Simulation summary

AlTiO3 (P-1)
functional: r²SCAN
bulk modulus: 237 GPa

Be2GaPN4 (Pmn21)
functional: r²SCAN
bulk modulus: 226 GPa

Y8AlSi2O16(AsO4) (No. 1)
functional: r²SCAN
bulk modulus: 92 GPa

GaB3As4 (I-42m)
functional: r2SCAN+rVV10
bulk modulus: 120 GPa

LiBiO2(OH)2 (P21/c)
functional: r2SCAN+D4
bulk modulus: 83 GPa

Nd2Ni2Al (No. 71)
functional: r²SCAN
bulk modulus: 84 GPa

SrAu2F8 (No. 82)
functional: r2SCAN+rVV10
bulk modulus: 36 GPa

Li3B3Te2O12 (No. 230)
functional: r²SCAN
bulk modulus: 177 GPa

Tc3Co (No. 25)
functional: r²SCAN
bulk modulus: 283 GPa

MgSc5N6 (No. 12)
functional: r²SCAN
bulk modulus: 198 GPa

Au3SbS3 (No. 161)
functional: r²SCAN
bulk modulus: 32 GPa

GaSb2 (No. 160)
functional: r2SCAN+rVV10
bulk modulus: 51 GPa

KTl3Zn2B4O10 (No. 2)
functional: r²SCAN
bulk modulus: 27 GPa

YCrB4 (Pbam)
functional: r2SCAN+rVV10
bulk modulus: 206 GPa

NiV2F12 (No. 148)
functional: r2SCAN+U+rVV10
bulk modulus: 26 GPa

Ra4CuAsS3 (P-3m1)
functional: r²SCAN
bulk modulus: 44 GPa

LuCl2 (No. 194)
functional: r2SCAN+D4
bulk modulus: 26 GPa

CsTa2S4 (No. 59)
functional: r²SCAN
bulk modulus: 54 GPa

Lu2Mn3O7 (No. 58)
functional: r²SCAN
bulk modulus: 162 GPa

MnRhB2 (No. 14)
functional: r²SCAN
bulk modulus: 235 GPa

Ca9In2O12 (Cmcm)
functional: r²SCAN
bulk modulus: 122 GPa

NiSn (No. 191)
functional: r²SCAN
bulk modulus: 125 GPa

LiNb14O15 (No. 47)
functional: r²SCAN
bulk modulus: 235 GPa

Hf2TiO6 (No. 14)
functional: r²SCAN
bulk modulus: 166 GPa

Hf2Ti4N5 (No. 12)
functional: r²SCAN
bulk modulus: 236 GPa

ZrNbNi6 (No. 187)
functional: r²SCAN
bulk modulus: 211 GPa

RaHfS3 (No. 140)
functional: r2SCAN+rVV10
bulk modulus: 81 GPa

Sc6AsSe5 (C2/m)
functional: r2SCAN+rVV10
bulk modulus: 88 GPa

La2TeO6 (No. 4)
functional: r²SCAN
bulk modulus: 113 GPa

Sc3ThZrCN4 (No. 12)
functional: r²SCAN
bulk modulus: 177 GPa

KScTe2 (No. 166)
functional: r2SCAN+rVV10
bulk modulus: 35 GPa

SbAs7S6 (No. 6)
functional: r2SCAN+D4
bulk modulus: 10 GPa